DFT results

Nb2O3F3 in Cm
functional: r2SCAN+rVV10
formation energy: -3.02 eV per atom

FePtP6 in Pn-3, (110) surface, no spin
functional: DFT (r2SCAN)
surface energy: 1.64 J/m²

TiTa3CoOs3Sb4 in R3m
functional: DFT (r2SCAN)
density: 12.36 g/cm³
energy above competing phases: 34 meV/atom
cohesive energy: 6.04 eV/atom

Li2VO3 in C2/c
functional: a learned potential, quasi-harmonic to first order, on a structure that the potential relaxed and DFT didn't
mean linear thermal expansion at 300 K by a learned potential: 14.3 10⁻⁶/K
mean linear thermal expansion from 300 to 1000 K by a learned potential: 17.6 10⁻⁶/K
mean Grüneisen parameter at 300 K by a learned potential: 1.23
thermal pressure coefficient at 300 K by a learned potential: 3.66 MPa/K